DFT results

AlGaO3 (10-11) surface [#148], slab thickness = 8.1 Å by HSE06@PBE => electron affinity (EA) 4.25 eV
Al5Ta3 [#47], neutral missing aluminum atom (site 2 of 4), 32 atoms per supercell by DFT (PBE) => avg. 1NN radial relaxation around the defect (+ outward, − inward) -0.045 Å, largest atomic shift in the host crystal 0.120 Å
Ru2TaTi [#123], neutral ruthenium-on-tantalum antisite defect, 32 atoms per supercell by DFT (PBEsol) => near-Fermi-level density of states (DOS, window half-width ≈ 0.4 eV) 0.576 states/eV per atom
CGe5Si2 [#156] by rev-vdW-DF2 => near-Fermi-level density of states (DOS, window half-width ≈ 0.4 eV) 0.098 states/eV per atom